formula & space group & functional & average volume per atom [A^3/atom] \\
\hline
orthorhombic CsSrTiF$_{6}$ & #74 & r²SCAN+U & 18 \\
LaMgNi2Ge2 & P-3m1 & DFT (r2SCAN) & 18 \\
orthorhombic Rb$_{2}$Mg$_{3}$SiAs$_{4}$ & #21 & r²SCAN+rVV10 & 27 \\
monoclinic Rb$_{2}$AgU$_{2}$S$_{6}$ & #12 & r²SCAN+rVV10 & 29 \\